Computed values

Crystal	Symmetry	Functional	Unscreened plasma energy of free electrons [eV]	Least unscreened plasma energy over polarisations [eV]	Lowest plasmon [eV]	Sunlight absorbed by an opaque piece [%]	Daylight through a 10 nm film [%]	Width of hyperbolic range [eV]
MoTiGe	No. 59	r2SCAN meta-GGA	3.07	2.10	19.91	42	18	0.00